ScNi5P2 [No. 71]; DFT (r2SCAN); average Bader charge of Sc 1.67 e; average Bader charge of Ni -0.07 e; average Bader charge of P -0.67 e
disodium diselenide [No. 194]; r2SCAN+rVV10; electron effective mass m* 0.37 mₑ
NaNd2CuS4 [No. 63]; DFT (r2SCAN); NN Cu–S separation 2.34 Å; NN Nd–S separation 2.78 Å; NN Na–S separation 3.03 Å
GdYScSbO7 [No. 74]; DFT (r2SCAN); Sb quadrupolar coupling magnitude 154 MHz; Sb NQR frequency ν_NQR (highest line) 45.1 MHz
Cs2HgZn2Se4 [C2/m]; hybrid DFT (HSE06); computed minimum direct band gap 1.71 eV; computed band gap including spin-orbit coupling 1.68 eV; computed min. direct gap (incl. SOC) 1.70 eV
Yb4Mg4Fe3H22 [No. 215]; DFT (r2SCAN); electric field gradient (EFG) Vzz at magnesium nuclei -0.79 ×10²¹ V/m²; ηQ(Mg) 0.00; Mg quadrupolar coupling magnitude 3.80 MHz; Mg NQR frequency ν_NQR (highest line) 1.14 MHz; electric field gradient (EFG) Vzz at iron nuclei 0.74 ×10²¹ V/m²; ηQ(Fe) 0.00
TmAlGe [No. 63]; DFT (r2SCAN); elastic stiffness C44 56.6 GPa; elastic stiffness C55 49.3 GPa; elastic stiffness C66 87.4 GPa
BaSr5Au3 [P2/m]; DFT (r2SCAN); Ba 5p orbital occupancy per atom 6.0; normalized first moment of the occupied Ba 5p projected density of states about EF -14.52 eV; Au 5d orbital occupancy per atom 9.9; normalized first moment of the occupied Au 5d projected density of states about EF -4.92 eV
Ra3In2UO9 [No. 164]; r2SCAN shifted to the HSE06 gap; real part of the refractive index at 589 nm with the electric field perpendicular to c 2.08; refractive index nc at 589 nm 2.09
MgNiMn3O8 [No. 166]; r2SCAN+U; bulk-to-shear modulus ratio 1.59; longitudinal sound velocity 6.97 km s⁻¹; transverse elastic wave velocity vt 4.08 km s⁻¹; mean acoustic wave velocity 4.52 km s⁻¹; θ_Debye 610 K; amorphous limit of the lattice thermal conductivity 1.7 W m⁻¹ K⁻¹
V4AlC2S [No. 187]; DFT (r2SCAN); 450 nm reflectance 49 %; 550 nm reflectance 49 %; 633 nm reflectance 48 %; 650 nm reflectance 48 %
Sc2RhAl [F-43m]; r2SCAN + spin-orbit coupling; valence-band ΔSO 0.060 eV; SOC-induced valence-band spin splitting 0.00 meV; conduction-band spin splitting 9 meV
La2NiRu [No. 11]; DFT (r2SCAN); real part of the dielectric function at 633 nm -3.4; ε2 at 633 nm 29
FeCo2Pt [No. 119]; DFT (r2SCAN); real part of the dielectric function at 633 nm -6.1; ε2 at 633 nm 26
CrFeB [P-62m]; DFT (r2SCAN); enthalpy of formation -0.1 eV atom⁻¹
C6H19N4O7P [No. 4]; r2SCAN+rVV10; average QTAIM atomic volume of C 6.5 Å3; average QTAIM atomic volume of H 3.7 Å3; average QTAIM atomic volume of P 2.9 Å3; average QTAIM atomic volume of O 17.4 Å3; average QTAIM atomic volume of N 14.8 Å3
potassium hexabromostannate(IV) [No. 128]; r2SCAN+rVV10; electric field gradient (EFG) Vzz at potassium nuclei 1.13 ×10²¹ V/m²; ηQ(K) 0.36; K quadrupolar coupling magnitude 1.65 MHz; K NQR frequency ν_NQR (highest line) 0.840 MHz; electric field gradient (EFG) Vzz at tin nuclei 1.98 ×10²¹ V/m²; ηQ(Sn) 0.00
In2Ga4O9 [No. 165]; DFT (r2SCAN); elastic stiffness C11 364 GPa; elastic stiffness C12 178 GPa; elastic stiffness C13 128 GPa; elastic stiffness C33 316 GPa; elastic stiffness C44 70.4 GPa; elastic stiffness C14 18.4 GPa
Mg2Pt2Ge [C2/c]; DFT (r2SCAN); cell volume per atom 17 Å³ per atom
NbPdSe5 [Cmcm]; r2SCAN+rVV10; 450 nm reflectance 39 %; 550 nm reflectance 48 %; 633 nm reflectance 48 %; 650 nm reflectance 49 %
Ca2Co12Si7 [No. 174]; DFT (r2SCAN); NN Co–Si separation 2.17 Å; NN Ca–Si separation 2.93 Å
Ba6As3Br2Cl [P-3m1]; r2SCAN+rVV10; average Bader charge of Ba 1.37 e; average Bader charge of As -1.87 e; average Bader charge of Br -0.86 e; average Bader charge of Cl -0.88 e
CaIrPdSn2 [No. 129], 193Ir Mössbauer spectrum; DFT (r2SCAN); chemical isomer shift of Ir relative to iridium metal 0.38 mm/s
C9H11ClN2O [P-1]; r2SCAN+rVV10; electric field gradient (EFG) Vzz at oxygen nuclei -13.4 ×10²¹ V/m²; ηQ(O) 0.81; O quadrupolar coupling magnitude 8.32 MHz; O NQR frequency ν_NQR (highest line) 2.27 MHz; electric field gradient (EFG) Vzz at chlorine nuclei 0.84 ×10²¹ V/m²; ηQ(Cl) 0.98